{"formula": "Cs4PdPtC4", "sg": "P-3m1", "xc": "DFT (PBE)", "lattice parameter along the a axis [angstrom]": 5.750, "lattice parameter c [angstrom]": 10.56}
{"formula": "β-Li2SO4", "sg": "P21/c", "case": "(100) surface, 8.1 Å film", "xc": "DFT (PBE)", "VBM depth below vacuum [eV]": 7.26}